According to r²SCAN, a near-interface O vacancy with added NH, for a-HfO2 on a-In2O3 (distance from interface 1 into the amorphous In2O3: 1.3 Å) (remark: one site in one model; a metastable level in HSE06; the glass itself may hold the carrier; the same calculation in HSE06 missed its lab check) has a (+1/0) charge transition level above the a-In2O3 VBM of 0.70 eV.